Simulation summary

Ir3Zn7(100) [C2/m, #12], film thickness 20.0 Å by r2SCAN meta-GGA → E_surf 1.8 J m-2
S2Zr [R-3m, #166], sheet, N = 2 layers by rVV10 → EA 5.5 eV
AlPdTiZn(110) [F-43m, #216], film thickness 6.5 Å by r2SCAN meta-GGA → vacuum work function 4.5 eV
GaPdU [P31m, #157], neutral missing U atom, 27-site supercell by DFT (PBEsol) → average outward movement of the atoms coordinating the defect site -0.027 angstrom, greatest distance moved by any host atom 0.137 angstrom